Simulation summary

[PET-OMat-S (machine-learned potential)] La2AsSe (space group #123): compression modulus = 68 GPa
[rSCAN] CaPbCl4 (space group #123): CBM effective mass = 0.44 m₀